DFT results

| Formula | Symmetry | Method | Formation enthalpy [eV atom⁻¹] |
|---|---|---|---|
| Si17N21 | C2/m | r²SCAN | -1.20 |
| Cd3PoSe2 | Imm2 | r²SCAN | -0.61 |
| ThBi | Fm-3m | r²SCAN+rVV10 | -0.74 |
| Ta2N3 | #115 | r²SCAN | -1.25 |
| KC2O3F3 | #6 | r²SCAN | -1.87 |
| AlLiRb2H6 | #225 | r²SCAN+rVV10 | -0.35 |
| Ru2NbTi | #166 | GGA-PBEsol | -0.45 |
| VMgO2 | #123 | r²SCAN+U | -2.57 |
| Ca2AuPb | P4/mmm | r²SCAN | -0.75 |
| Ba6Sb3Te2F11 | #156 | HSE06+D3 | -3.16 |
| Zr4H15 | #220 | r²SCAN | -0.40 |
| BaSnS2 | P21/c | r²SCAN+rVV10 | -1.53 |
| NaBiCu2Cl6 | R-3 | r²SCAN+rVV10 | -1.14 |
| In2ScLiF6 | #225 | HSE06+D3 | -2.90 |
| Cd2MgSr2 | #71 | GGA-PBEsol | -0.26 |
| Bi3AgRh3Li2 | #193 | r²SCAN+rVV10 | -0.22 |